First-principles data

CuIr₂Y₂ in Immm / r2SCAN / shear modulus: 41 GPa / Young's modulus: 112 GPa